Compound & Symmetry & Case & Functional & Remark & Defect formation enthalpy ΔH$_{f}$ [eV] \\
\hline
C15 CaAl2 & Fd-3m & neutral Ca vacancy, 24-atom cell, Al-rich & LDA & doubtful & 1.1 \\